Computed values

Within r2SCAN+U+rVV10 shifted to the HSE06 gap, C4H8K2N4NiO10 (P2_1/c) is found to have a refractive index in the long-wavelength limit of 1.73, a high-frequency dielectric constant of 2.98, a RI at 589 nm of 1.76, a Δn(λ → ∞) of 0.307, a Δn at 589 nm of 0.346 and an Abbe number of 26.

AgAu4In (Cmmm) was studied in r²SCAN, where its resistivity–mean free path product along the worst axis equals 10.0 ×10⁻¹⁶ Ω m².

rock-salt NZr was studied in r²SCAN, where its interband imaginary permittivity ε″ at 3 eV equals 0.55 and its interband imaginary permittivity ε″ at 5 eV equals 4.0.

Within r²SCAN, InLaO3 (P6_3/mmc) is found to have a conduction-band effective mass parallel to the ab plane of 0.38 mₑ and a me*[001] of 0.51 mₑ.

PdRh5Zn6 (Cmmm) was studied in r²SCAN, where its ħω_p equals 6.02 eV, its rms band velocity at the Fermi level equals 6.63 ×10⁵ m/s, its product of resistivity and mean free path equals 9.50 ×10⁻¹⁶ Ω m², its minimum unscreened plasma frequency equals 5.71 eV, its max. plasma freq. equals 6.35 eV and its best-axis ρλ equals 8.73 ×10⁻¹⁶ Ω m².

TaNbCo2 (P21/m) was studied in r²SCAN, where its magnetization M equals 0.00 μB per atom.

InLa3Ni (C2/m) was studied in r²SCAN, where its nearest-neighbour La–Ni distance equals 2.68 Å, its closest In–In contact distance equals 2.92 Å and its nearest-neighbour La–In distance equals 3.26 Å.

Bi2MgO5 (P21/c) was studied in r²SCAN, where its elastic stiffness C44 equals 37.4 GPa, its elastic stiffness C55 equals 26.4 GPa, its elastic stiffness C66 equals 35.0 GPa, its elastic stiffness C15 equals -1.0 GPa, its elastic stiffness C25 equals 1.7 GPa and its elastic stiffness C35 equals 26.2 GPa.

Within r²SCAN, dipotassium rhodizonate (C3KO3) is found to have a nearest-neighbour C–O distance of 1.24 Å and a nearest-neighbour K–O distance of 2.72 Å.

Within r²SCAN, Co3La8Ru (Cm) is found to have a nearest-neighbour La–Co distance of 2.37 Å and a nearest-neighbour La–Ru distance of 2.47 Å.

Within r2SCAN+rVV10, Ag2LaSbSe4 (Imma) is found to have a hole effective mass along the c axis of 0.25 mₑ, a mh* along a of 0.35 mₑ and a mh* along b of 0.43 mₑ.

Within r2SCAN+rVV10, LiNaPu2Se4 (Cmcm) is found to have a ΔE_hull of 58 meV/atom, a cohesion energy of 4.31 eV/atom, a density of 6.62 g cm⁻³ and a formation energy per atom including spin-orbit coupling of -1.671 eV/atom.